DFT results

[DFT (r2SCAN)] RbKS in Pnma: decomposition energy for release of solid S = 3.69 eV per S atom, first-step mass loss due to S release = 10.2 %
[DFT (r2SCAN)] CoSbS in Pbca: decomposition energy for release of solid S = 0.72 eV per S atom, first-step mass loss due to S release = 2.3 %
[r2SCAN+rVV10] ScSbS4 in P-1 (remark: the crystal is unstable): decomposition energy for release of solid S = -1.01 eV per S atom
[DFT (r2SCAN)] CuHg2GaS4 in I-42m (remark: the crystal is unstable): decomposition energy for release of solid S = 0.35 eV per S atom
[DFT (r2SCAN)] LiSbS in P4/nmm (remark: the crystal is unstable): decomposition energy for release of solid S = 0.40 eV per S atom
[r2SCAN+rVV10] SnP2S6 in R3: decomposition energy for release of solid S = 0.40 eV per S atom, first-step mass loss due to S release = 25.8 %
[DFT (r2SCAN)] CsNaS in P4/nmm: decomposition energy for release of solid S = 3.88 eV per S atom, first-step mass loss due to S release = 17.1 %
[r2SCANh] TlLaS2 in R-3m: decomposition energy for release of solid S = 1.419 eV per S atom
[DFT (r2SCAN)] Zn3Al2S6 in R3 (remark: the crystal is unstable): decomposition energy for release of solid S = 1.82 eV per S atom
[DFT (r2SCAN)] AgZn2GaS4 in I-42m (remark: the crystal is unstable): decomposition energy for release of solid S = 0.64 eV per S atom
[DFT (r2SCAN)] CsPt2S3 in R-3m: decomposition energy for release of solid S = 0.94 eV per S atom, first-step mass loss due to S release = 2.6 %
[DFT (r2SCAN)] Ag2TeS3 in Cc: decomposition energy for release of solid S = 0.08 eV per S atom, first-step mass loss due to S release = 21.9 %